Simulation summary

EuMnSbF (Pmmn, orthorhombic), at 4.5 GPa / GGA-PBEsol / maximum spin magnetic moment on a single atom: 6.622 μB